Computed values

bixbyite In<sub>2</sub>O<sub>3</sub> [Ia-3], Ba-for-In substitution, -1 charge state, on the S<sub>6</sub> indium site; r²SCAN; Ba off-centering distance d<sub>off</sub>: 0.42 Å